1. diamond cubic Si (Fd-3m), Sb on Si's site next to interstitial Si, charge 0, spin 1/2, about Cs symmetry, nucleus: Si with 4 Si at 2.32 to 2.37 Å, 5.08 Å from the atom with the most spin, mean of 2 alike: HSE06 (remark: the isotropic part lacks core polarization) ²⁹Si Fermi contact term -43.1 MHz, anisotropic ²⁹Si hyperfine constant b (A∥ = a + 2b) -3.43 MHz